At the r²SCAN level, an O atom (bonded to 1 In and 2 Ga; 2.89 Å from the defect) at an O vacancy (charge +2; the missing O was bonded to 2 In and 1 Ga; nearest metals In at 2.3 Å, Ga at 2.9 Å, In at 3.0 Å, Ga at 3.7 Å and Ga at 3.8 Å) in amorphous InGaZnO4 (remark: such values missed their lab check; a learned potential made the glass) shows a C_Q(¹⁷O) of 4.59 MHz and an asymmetry parameter of the nuclear quadrupole interaction of 0.17.